intermetallic ScZrNi2 [P4/mmm, No. 123]
functional: DFT (r2SCAN)
ρλ perpendicular to the c-axis: 7.777 10⁻¹⁶ Ω m²
ρ_0λ along c: 7.982 10⁻¹⁶ Ω m²

calcium lanthanum aluminum silicide CaLaAl2Si2 [P-3m1, No. 164]
functional: DFT-PBEsol
ρλ perpendicular to the c-axis: 17.70 10⁻¹⁶ Ω m²
ρ_0λ along c: 26.71 10⁻¹⁶ Ω m²
Voigt-Reuss-Hill Poisson ratio ν_VRH: 0.208
longitudinal sound velocity v_l (polycrystalline): 6.058 km s⁻¹
transverse acoustic velocity v_T in polycrystalline form: 3.680 km s⁻¹
Θ_D (elastic): 432.5 K

α-Ti [P63/mmc, No. 194]
functional: AM05
ρλ perpendicular to the c-axis: 12.41 10⁻¹⁶ Ω m²
ρ_0λ along c: 9.765 10⁻¹⁶ Ω m²

intermetallic TaZnNi [P63/mmc, No. 194]
functional: DFT-PBEsol
ρλ perpendicular to the c-axis: 17.79 10⁻¹⁶ Ω m²
ρ_0λ along c: 7.858 10⁻¹⁶ Ω m²
Voigt-Reuss-Hill Poisson ratio ν_VRH: 0.371
longitudinal sound velocity v_l (polycrystalline): 4.715 km s⁻¹
transverse acoustic velocity v_T in polycrystalline form: 2.135 km s⁻¹
Θ_D (elastic): 299.4 K